- Tl3AlGa2Se5Te (space group Cm): revPBE+D3(BJ) (remark: doubtful: it includes the strain energy of another functional's geometry) energy of mixing from Tl3Ga3Se5Te and Tl3Al3Se5Te in the Cm structure -3.792 meV/atom